Computed values

* monoclinic AlGa₃P₂Sb₂ (Pm): HSE (remark: doubtful: it includes the strain energy of another functional's geometry) enthalpy of mixing ΔH_mix from the Pmn21 end members Ga₂PSb and Al₂PSb -13.04 meV per atom